Simulation summary

[GW (G₀W₀@PBEsol)] tetragonal PbTiO3 in P4mm, +3% uniaxial strain along [100], other dimensions held: calculated smallest direct gap = 4.582 eV
[GW (G₀W₀@PBE)] RuFe3Si4 in R3, +1% biaxial strain in the (0001) plane (remark: doubtful: the step to a band edge, which was taken from another method's bands, may not hold here): calculated smallest direct gap = 0.206 eV
[DFT (PBEsol)] Al3AsSb2 in I-4m2: elastic constant C13 = 44.40 GPa, elastic constant C33 = 86.29 GPa, elastic constant C44 = 39.69 GPa, Poisson's ratio (Hill average) = 0.274, Vickers hardness (empirical estimate) = 4.733 GPa, longitudinal speed of sound in a polycrystal = 4.966 km/s
[DFT (r2SCAN)] BaAl2ZrO6 in Imm2: calculated band gap = 3.77 eV